DFT results

ThAu (Cmcm)
functional: r²SCAN
magnetic moment: 0.23 μ_B/atom

Ti4Ir2N (Fd-3m)
functional: r²SCAN
magnetic moment: 0.03 μ_B/atom

ZrMn2CP (Cmcm)
functional: r²SCAN
magnetic moment: 0.00 μ_B/atom

HfTaCo2 (Cmcm)
functional: r²SCAN
magnetic moment: 0.72 μ_B/atom

KBiMnBr6 (P-31c)
functional: r²SCAN+U+rVV10
magnetic moment: 0.00 μ_B/atom

Ba2NiPt4Sn3 (P-4m2)
functional: r²SCAN
magnetic moment: 0.11 μ_B/atom

SrYMgIn (P4mm)
functional: r²SCAN
magnetic moment: 0.04 μ_B/atom

K2Y2USe6 (C2/m)
functional: r²SCAN+rVV10
magnetic moment: 0.00 μ_B/atom

VFe2Al5 (I4/mmm)
functional: r²SCAN
magnetic moment: 0.00 μ_B/atom

NiFe(PO4)2 (P21/m)
functional: r²SCAN+U
magnetic moment: 0.00 μ_B/atom

CrAmOS2 (C2/m)
functional: r²SCAN
magnetic moment: 1.80 μ_B/atom

AgNpBr6 (C2/m)
functional: r²SCAN+rVV10
magnetic moment: 0.25 μ_B/atom

MgNbTeO6 (P-31c)
functional: r²SCAN
magnetic moment: 0.11 μ_B/atom

CsCuPuCl6 (C2)
functional: r²SCAN+U+rVV10
magnetic moment: 0.44 μ_B/atom

K6Fe2O5 (Cm)
functional: r²SCAN+U
magnetic moment: 0.00 μ_B/atom

Ca2FeWO6 (P1)
functional: r²SCAN+U
magnetic moment: 0.00 μ_B/atom

Sc4CoRu (P4/mmm)
functional: r²SCAN
magnetic moment: 0.17 μ_B/atom

Sc2MgTi (P4/mmm)
functional: r²SCAN
magnetic moment: 0.00 μ_B/atom

VFeB4 (P6/mmm)
functional: r²SCAN
magnetic moment: 0.00 μ_B/atom

MnP3O9 (Pccn)
functional: r²SCAN+U
magnetic moment: 0.00 μ_B/atom

NiGaCrO4 (P4122)
functional: r²SCAN+U
magnetic moment: 0.00 μ_B/atom

shandite-type Ni3Pb2Se2
functional: r²SCAN
magnetic moment: 0.04 μ_B/atom

NiRhNbO6 (P42nm)
functional: r²SCAN+U
magnetic moment: 0.00 μ_B/atom

Ni14CuGe (Amm2)
functional: r²SCAN
magnetic moment: 0.54 μ_B/atom